a Si dangling bond backed by two C and one N near the nitrided SiO2/4H-SiC(11-20) interface (0.7 Å into the 4H-SiC from interface 1) was studied in HSE06 hybrid DFT (remark: one site in one model; shallow levels aren't counted), where its favoured charge state with the Fermi energy at the 4H-SiC VBM equals 1 e and its stable charge state at the CBM of 4H-SiC equals -1 e.